Computed values

antiperovskite Mn3RhN (space group Pm-3m)
functional: r2SCAN meta-GGA
density: 7.73 g/cm³
energy above competing phases: -28 meV/atom
cohesive energy: 4.50 eV/atom
states at Fermi level: 0.39 per eV per atom

MgMoO4·H2O (space group P-1)
functional: r2SCAN meta-GGA
density: 3.17 g/cm³
energy above competing phases: -11 meV/atom
cohesive energy: 4.93 eV/atom

Na5In2S2 (space group Cmcm)
functional: r²SCAN+rVV10
density: 3.18 g/cm³
energy above competing phases: 36 meV/atom
cohesive energy: 2.79 eV/atom
states at Fermi level: 0.09 per eV per atom

double perovskite Ba2ScNbO6 (space group Fm-3m)
functional: r2SCAN meta-GGA
density: 6.04 g/cm³
energy above competing phases: -88 meV/atom
cohesive energy: 6.58 eV/atom

BaHSBr (space group Cm)
functional: r²SCAN+rVV10
density: 3.54 g/cm³
cohesive energy: 3.88 eV/atom

In2(CN2)3 (space group C2/m)
functional: r²SCAN+rVV10
density: 3.83 g/cm³
energy above competing phases: 21 meV/atom
cohesive energy: 5.25 eV/atom

Li2AgP (space group C2/c)
functional: r²SCAN+rVV10
density: 3.59 g/cm³
cohesive energy: 2.98 eV/atom

NaICl6 (space group R-3)
functional: r²SCAN+rVV10
density: 2.82 g/cm³
energy above competing phases: 33 meV/atom
cohesive energy: 2.04 eV/atom

TiSnSb (space group Fddd)
functional: r2SCAN meta-GGA
density: 7.28 g/cm³
cohesive energy: 3.79 eV/atom
states at Fermi level: 0.53 per eV per atom

ThOs2Ge2 (space group P4/nmm)
functional: r2SCAN meta-GGA
density: 13.64 g/cm³
energy above competing phases: 93 meV/atom
cohesive energy: 6.40 eV/atom
states at Fermi level: 0.66 per eV per atom

alpha-gallium fluoride
functional: r²SCAN+rVV10
density: 4.73 g/cm³
energy above competing phases: -1034 meV/atom
cohesive energy: 4.37 eV/atom
lab value: density 4.47 g/cm³ (trigonal, heated in F2 at 630 C), cohesive energy 4.35 eV per atom (heats of formation)

ilmenite-type TiSnO3 (space group R-3)
functional: optB86b-vdW
density: 4.62 g/cm³
energy above competing phases: 7 meV/atom

LaCuSn2 (space group Cmcm)
functional: r2SCAN meta-GGA
density: 7.46 g/cm³
energy above competing phases: 2 meV/atom
cohesive energy: 4.19 eV/atom
states at Fermi level: 0.25 per eV per atom

Cu6Sb (space group P4/mmm)
functional: DFT (PBEsol)
density: 8.72 g/cm³
states at Fermi level: 0.33 per eV per atom
lab value: Cu6Sb (horsfordite): density 8.812 g/cm³

InBr (space group Pm-3m)
functional: r²SCAN+rVV10
density: 5.35 g/cm³
energy above competing phases: 47 meV/atom
cohesive energy: 2.76 eV/atom
lab value: InBr (orthorhombic, Cmcm): density 4.96 g/cm³

LiIn3Br6 (space group P2_1/c)
functional: r²SCAN+rVV10
density: 4.74 g/cm³
energy above competing phases: 24 meV/atom
cohesive energy: 2.87 eV/atom

Heusler YAu2In (space group Fm-3m)
functional: r2SCAN meta-GGA
density: 11.82 g/cm³
energy above competing phases: -10 meV/atom
cohesive energy: 4.12 eV/atom
states at Fermi level: 0.39 per eV per atom

LiMnSe2 (space group P-6m2)
functional: r2SCAN meta-GGA
density: 4.20 g/cm³
energy above competing phases: 131 meV/atom
cohesive energy: 3.36 eV/atom
states at Fermi level: 0.35 per eV per atom

Ca4MnO6 (space group R-3c)
functional: r2SCAN meta-GGA
density: 3.85 g/cm³
energy above competing phases: 16 meV/atom
cohesive energy: 5.55 eV/atom

LaAs2 (lanthanum diarsenide) (space group Cc)
functional: r²SCAN+rVV10
density: 6.35 g/cm³
energy above competing phases: -29 meV/atom
cohesive energy: 4.70 eV/atom
lab value: LaAs2 (high-temperature LaAs2 type (above 750 C), C2/c): density 6.389 g/cm³ (B2/b setting, gamma = 135.16 deg, X-ray diffraction)

CaPtSi (space group Pnma)
functional: r²SCAN+rVV10
density: 7.90 g/cm³
energy above competing phases: 40 meV/atom
cohesive energy: 5.39 eV/atom
states at Fermi level: 0.44 per eV per atom

NaGeClF2 (space group P2_1/m)
functional: r²SCAN+rVV10
density: 3.06 g/cm³
energy above competing phases: 80 meV/atom
cohesive energy: 3.83 eV/atom

SrCu2P2 (space group I4/mmm)
functional: r2SCAN meta-GGA
density: 5.51 g/cm³
states at Fermi level: 0.22 per eV per atom

Sr2Pt (space group R-3m)
functional: r²SCAN+rVV10
density: 5.42 g/cm³
energy above competing phases: 57 meV/atom
cohesive energy: 3.95 eV/atom
states at Fermi level: 0.32 per eV per atom

Ag2Ti2P2S11 (space group Pnma)
functional: r²SCAN+rVV10
density: 3.45 g/cm³
energy above competing phases: -8 meV/atom
cohesive energy: 4.06 eV/atom

Rb2KAu3Sb2 (space group R-3m)
functional: r²SCAN+rVV10
density: 6.84 g/cm³
energy above competing phases: 26 meV/atom
cohesive energy: 2.94 eV/atom

Zn2H4C(CO3)2 (space group Cm)
functional: r2SCAN meta-GGA
density: 2.76 g/cm³
energy above competing phases: 104 meV/atom
cohesive energy: 4.54 eV/atom

CsRbLi2O2 (space group Immm)
functional: r2SCAN meta-GGA
density: 3.18 g/cm³
energy above competing phases: 101 meV/atom
cohesive energy: 3.15 eV/atom

GeNbTe (space group Immm)
functional: r2SCAN meta-GGA
density: 7.85 g/cm³
cohesive energy: 4.59 eV/atom
states at Fermi level: 0.16 per eV per atom

Ra2LuSbO6 (space group Fm-3m)
functional: r2SCAN meta-GGA
density: 9.28 g/cm³
energy above competing phases: -116 meV/atom
cohesive energy: 5.56 eV/atom

Li4Bi2O5 (space group P2/c)
functional: r2SCAN meta-GGA
density: 6.23 g/cm³
cohesive energy: 3.96 eV/atom

NaLi2(N3)3 (space group R-3c)
functional: r2SCAN meta-GGA
density: 1.88 g/cm³
cohesive energy: 4.09 eV/atom